First-principles data

Pd3Cd3Bi2 in Pm
functional: PET-OMAD-S (machine-learned potential)
heat of formation: -0.22 eV/atom

Al3P2As in Pmn21
functional: DFT (PBEsol)
remark: doubtful: it includes the strain energy of another functional's geometry
heat of formation: -0.52 eV/atom

InTaSe4 in P2/m
functional: DFT (PBE)
remark: doubtful: it includes the strain energy of another functional's geometry
heat of formation: -0.55 eV/atom

CrFeZnIn in P4mm
functional: PBE+rVV10L
heat of formation: 0.28 eV/atom

ZrSnSe4 in P2/m
functional: DFT-LDA
remark: doubtful: it includes the strain energy of another functional's geometry
heat of formation: -0.78 eV/atom

W2MoS6 in P3m1
functional: r2SCAN+rVV10
heat of formation: -1.02 eV/atom

Cs2BrI in P4/mmm
functional: BLYP
heat of formation: -2.02 eV/atom

Ni4FePt3 in I4/mmm
functional: DFT (r2SCAN)
heat of formation: -0.17 eV/atom